compound & system & method & remark & F 1s binding energy (referenced to the vacuum level of the adsorbate-free surface, calibrated to one measured line) [eV] \\
\hline
uncovered (111) face of In2O3 in its bixbyite form & F atom (bonded to 2 In of the surface) of reacted SiF4 (split into F3Si (on O) and F (on In)), surface coverage 0.56 nm⁻² & r2SCAN ΔSCF on r2SCAN+rVV10 geometries & its lab check passed, but had no case like this; other products may be lower & 688.69 \\